Calculated properties

| Crystal | Space group | Case | Functional | Atomic spin population (Voronoi partitioning) [electrons] | l = 1 component of the spin population in the atom's PAW sphere [electrons] |
|---|---|---|---|---|---|
| diamond cubic Si | Fd-3m | C on Si's site next to interstitial C, charge 0, spin 1, about D2d symmetry, nucleus: Si with 4 Si at 2.34 to 2.36 Å, 3.95 Å from the atom with the most spin, mean of 4 alike | HSE06 | -0.001 | -0.001 |